r2SCAN+U predicts that monoclinic Y₂NiCoO₆ (space group P2₁/c) (calculated at 600 K) has a 50% thermal conductivity accumulation frequency of 83 cm⁻¹ and a 90% thermal conductivity accumulation frequency of 245 cm⁻¹.